Computed values

* hexagonal Sm (0001)/tetragonal Zr2Si (211): r²SCAN+rVV10 interface separation energy 2.63 J/m², shortest distance across the interface 2.82 Å, CPD -0.686 eV
* tetragonal MnF2 (100)/cubic InSb (110) heterojunction: r²SCAN+rVV10 with HSE06 band edges E_v(MnF2) - E_v(InSb) -2.75 eV, E_c(MnF2) - E_c(InSb) 1.98 eV
* Zn0.625Mg0.375S0.9375Te0.0625–Ga0.5625Al0.4375As heterointerface, coherently strained to (110)-oriented GaAs: HSE06 with spin–orbit coupling E_v(Zn0.625Mg0.375S0.9375Te0.0625) - E_v(Ga0.5625Al0.4375As) -1.29 eV, calculated E_g(Zn0.625Mg0.375S0.9375Te0.0625) 2.84 eV, calculated E_g(Ga0.5625Al0.4375As) 1.92 eV
* Mo3Au on amorphous SiO2: DFT-r2SCAN (remark: a learned potential made the glass) metal gate effective work function 4.23 eV, Φ_m,vac (separated metal slab) 4.38 eV, work per unit area to separate the interface without relaxation 0.632 J/m²
* tetragonal LaOF (100)/hexagonal MoSe2 (0001) heterojunction, fit 2: r²SCAN+rVV10 with HSE06 band edges E_v(LaOF) - E_v(MoSe2) -0.837 eV, E_c(LaOF) - E_c(MoSe2) 4.16 eV
* Ge0.28125Si0.71875–Ge0.75Si0.25 heterointerface, coherently strained to (110)-oriented Si: HSE06 with spin–orbit coupling E_c(Ge0.75Si0.25) - E_c(Ge0.28125Si0.71875) 0.0546 eV, E_v(Ge0.28125Si0.71875) - E_v(Ge0.75Si0.25) -0.502 eV, calculated E_g(Ge0.28125Si0.71875) 0.876 eV, calculated E_g(Ge0.75Si0.25) 0.428 eV
* cubic ZnS (110)/rhombohedral TiNb3O6 (10-11): r²SCAN+rVV10 interface separation energy 0.859 J/m², shortest distance across the interface 2.04 Å, interface dipole 1.14 eV
* cubic VFeSb (110)/orthorhombic Sr2In2O5 (100): r²SCAN+rVV10 shortest distance across the interface 1.76 Å
* InP–In0.375Al0.125Ga0.5As heterointerface, coherently strained to (001)-oriented InP: HSE06 with spin–orbit coupling E_c(In0.375Al0.125Ga0.5As) - E_c(InP) -0.112 eV, E_v(InP) - E_v(In0.375Al0.125Ga0.5As) -0.429 eV, calculated E_g(InP) 1.38 eV, calculated E_g(In0.375Al0.125Ga0.5As) 0.843 eV
* cubic RbCl (110)/rhombohedral CaPtF6 (01-12): r²SCAN+rVV10 interface separation energy 0.481 J/m², shortest distance across the interface 2.67 Å, interface dipole -1.29 eV
* tetragonal MoB (001)/orthorhombic Bi2Al4O9 (010): r²SCAN+rVV10 (remark: this method failed a lab check: work of separation) interface separation energy 0.479 J/m²
* tetragonal MnO2 (101)/tetragonal SrAu2O4 (110) heterojunction: r²SCAN+rVV10 with HSE06 band edges E_v(MnO2) - E_v(SrAu2O4) -0.0279 eV, E_c(MnO2) - E_c(SrAu2O4) -1.38 eV
* orthorhombic ZrFe4Si2(130) surface (Pnnm): DFT-r2SCAN specific surface energy 2.16 J/m²
* cubic Hf3SiO8(111) surface (P-43m): DFT-r2SCAN specific surface energy 1.49 J/m²
* rhombohedral BaSrPb6 (R-3m): DFT-r2SCAN E_f -0.46 eV/atom
* 1L-PtS2 contacted by Pt (111): r²SCAN+rVV10 with HSE06 band edges (remark: this method failed a lab check: a barrier's change between two contacts, against spectra) Schottky barrier Φ_n 1.23 eV, Schottky barrier Φ_p 1.42 eV
* Fd-3m Bi2Sn2O7(110) on Pnma SrTa2O6(001): r²SCAN+rVV10 with HSE06 band edges E_v(Bi2Sn2O7) - E_v(SrTa2O6) 0.140 eV, E_c(Bi2Sn2O7) - E_c(SrTa2O6) -1.15 eV
* hexagonal Os (0001)/orthorhombic ZrSi2 (021): r²SCAN+rVV10 interface separation energy 4.66 J/m², shortest distance across the interface 2.28 Å, CPD 0.477 eV
* hexagonal V2AlC (0001)/tetragonal Nb3B2 (110): r²SCAN+rVV10 interface separation energy 5.27 J/m², shortest distance across the interface 2.02 Å, CPD 0.0739 eV
* rhombohedral NaHF2 (01-12)/tetragonal SnO2 (100): r²SCAN+rVV10 interface separation energy 1.17 J/m², shortest distance across the interface 2.18 Å, interface dipole -2.99 eV
* cubic Al (111)/orthorhombic Na2PtO2 (011): r²SCAN+rVV10 (remark: this method failed a lab check: work of separation) interface separation energy 0.704 J/m²
* orthorhombic InBr (111) covered by cubic Al (100), fit 4: r²SCAN+rVV10 with HSE06 band edges (remark: this method failed a lab check: a barrier's change between two metals on one substrate) Schottky barrier Φ_n 0.931 eV, Schottky barrier Φ_p 0.375 eV
* NbSi2 on GaSb(001): DFT-r2SCAN areal energy density of the interface 1.39 J/m²
* tetragonal Si3Ge (110) [diamond structure (100)] covered by cubic HoS (100): r²SCAN+rVV10 with HSE06 band edges (remark: this method failed a lab check: a barrier's change between two metals on one substrate; 4f levels left out) Schottky barrier Φ_n 0.495 eV, Schottky barrier Φ_p 0.330 eV